DFT results

Task: estimate the PBEsol result for a neutral Sc vacancy (site 1 of 4) in Y3Sc4AlN8 (P2) (32-atom cell, from the pure elements).
Answer: formation energy 9.10 eV

Q: What does r²SCAN give for neutral Vac(La) in Ag2LaSrGe2 (P-3m1) (24-atom simulation cell, with respect to the elemental phases) (remark: doubtful: it includes the strain energy of another functional's geometry)?
A: The formation energy is 4.46 eV.

Task: estimate the TPSS result for Ti4Rh4AsP3 (P-43m).
Answer: mean electron effective mass 0.59 electron masses

Q: What does PBEsol give for neutral Va(Nb) (site 4 of 5) in PtVNb14 (P4/mmm) (periodic cell with 32 atoms)?
A: The density of states within about 0.4 eV of the Fermi level is 1.036 states/eV per atom.

Task: estimate the r²SCAN result for ZnHg2Cd3SbSe5 (Cm) (long dopant–dopant distance).
Answer: interaction energy of the pair (negative for attraction) 0.022 eV

Q: What does PBEsol give for L12 PtMn3?
A: The density of states within about 0.4 eV of the Fermi level is 1.326 states/eV per atom, the spin polarisation near the Fermi level is 10.09 % and the largest spin moment on one atom is 0.570 μB.
In the lab, it shows an ordered moment of 3 μB (cubic, for Mn, 77 K).

Q: What does HISS give for a sheet of ReOF2 (C2/m) (1 layer thick) (remark: doubtful: the run may have ended in a false, metastable or unconverged electronic or spin state)?
A: The density of states within about 0.2 eV of the Fermi level is 0.231 states/eV per atom.

Q: What does r2SCAN+SOC give for a neutral Zr vacancy (site 2 of 5) in Hf2Zr5C3N4 (Cm) (42-atom cell, from the pure elements) (remark: doubtful: it includes the strain energy of another functional's geometry)?
A: The formation energy is 5.85 eV.

Q: What does PBEsol give for Cr2Ta (Fd-3m)?
A: The density of states within about 0.4 eV of the Fermi level is 1.059 states/eV per atom.

Q: What does HSE06+D3(BJ) give for a sheet of ReMoS3Se (P2/m) (1 layer thick)?
A: The density of states within about 0.2 eV of the Fermi level is 0.417 states/eV per atom.

Task: estimate the r2SCAN+rVV10 result for Au substituting for Rh in Y2IrRh (P4/mmm) (1 in 8).
Answer: substitution energy -0.02 eV

Q: What does EAM (force field) give for Al3CoTa2(10-10) (P63/mmc) (film thickness 13.2 Å)?
A: The surface energy is 1.42 J/m².

Task: estimate the HISS result for BaNiSb (P213).
Answer: calculated band gap 0.00 eV

Q: What does r²SCAN give for Pd(Ta) in potassium tantalate (KTaO3) (Pm-3m) (site fraction 1/7)?
A: The lattice constant a is 3.988 Å, the mean distance from the doped site to its 6 nearest neighbours is 2.008 Å and the change in volume per atom is -0.602 %.

Task: estimate the r²SCAN result for Te substituting for Bi in Cs2LiBi (Cmcm) (1 in 8).
Answer: calculated widest gap near the Fermi level 0.881 eV and calculated gap between filled and empty levels 0.000 eV

Task: estimate the MS-B86bl result for Sn2Ag8Mg(110) (C2/m) (film thickness 7.9 Å).
Answer: density of states within about 0.2 eV of the Fermi level 0.423 states/eV per atom

Q: What does r²SCAN give for neutral Vac(Au) in Au2K3RbSb2 (Pm) (32-atom simulation cell, with respect to the elemental phases) (remark: doubtful: it includes the strain energy of another functional's geometry)?
A: The formation energy is 1.28 eV.

Q: What does HSE06 give for AgNaF2(010) (R-3m) (film thickness 9.8 Å)?
A: The ionization potential is 6.50 eV.

Task: estimate the PET-OMat-S (machine-learned potential) result for Li(Pd) (site 3 of 3) in ZnPd5Ti4 (P4/mmm) (site fraction 1/20).
Answer: substitution energy 1.09 eV

Task: estimate the MS1 result for the (100) surface of BaIrCu (C2/m) (10.6 Å film) (remark: doubtful: it includes the strain energy of another functional's geometry).
Answer: surface energy 0.56 J/m²

Task: estimate the PET-OMat-S (machine-learned potential) result for Br(S) (site 2 of 2) in Cu2MgSiS3Se (Cm) (site fraction 1/12).
Answer: substitution energy 1.31 eV

Q: What does TASK give for antifluorite potassium polonide (remark: doubtful)?
A: The hole mass (harmonic mean over directions) is 3.680 m_e.

Task: estimate the GAM result for the (100) surface of Au2Ag3Zn6 (C2/m) (6.2 Å film).
Answer: calculated band gap 0.00 eV

Task: estimate the HSE06 result for Zn5Cu4Pd (P4/mmm).
Answer: calculated band gap 0.00 eV

Task: estimate the HSE06 result for Pt6IrFe(100) (I4/mmm) (film thickness 3.9 Å) (remark: doubtful: it includes the strain energy of another functional's geometry).
Answer: surface energy 2.33 J/m²

Task: estimate the BEEF-vdW result for Co2Fe3(001) (I4/mmm) (film thickness 21.1 Å).
Answer: density of states within about 0.2 eV of the Fermi level 0.824 states/eV per atom, spin polarisation near the Fermi level -65.29 % and largest spin moment on one atom 2.916 μB

Q: What does PBEsol give for Hg(Ga) in ordered In0.2Ga0.8Sb (I-4) (site fraction 1/12)?
A: The substitution energy is 0.75 eV.

Q: What does rVV10 give for neutral Vac(S) (site 6 of 7) in ordered MoS1.75Te0.25 (Cm) (periodic cell with 24 atoms)?
A: The calculated gap between filled and empty levels is 0.180 eV.

Q: What does HISS give for a (101) film of Pt4Ag (about 10 Å thick ({531} on the underlying cubic axes), with Pd for the outermost Pt)?
A: The calculated band gap is 0.00 eV.

Q: What does r²SCAN give for LiScTiRuO6 (P21) (remark: doubtful: two programs disagree under PBEsol)?
A: The largest spin moment on one atom is 1.480 μB.

Task: estimate the WC result for InY4Se3 (I4/mmm).
Answer: density of states within about 0.4 eV of the Fermi level 0.313 states/eV per atom

Task: estimate the LAK result for a neutral Bi vacancy in AuNiBi (F-43m) (24-atom cell).
Answer: density of states within about 0.4 eV of the Fermi level 0.613 states/eV per atom